Calculated properties

According to binary-encounter-Bethe (BEB) theory on G0W0 levels//ωB97X-D3(BJ), gaseous P(OMe)3 (name: trimethoxyphosphine) (remark: not checked against measurements) has a 10 eV total electron ionisation (EI) cross-section of 0.0840 Å², a 12 eV total electron ionisation (EI) cross-section of 0.500 Å², a 15 eV total electron ionisation (EI) cross-section of 1.92 Å², a 20 eV total electron ionisation (EI) cross-section of 5.38 Å², a 30 eV total electron ionisation (EI) cross-section of 10.9 Å² and a 50 eV total electron ionisation (EI) cross-section of 15.9 Å².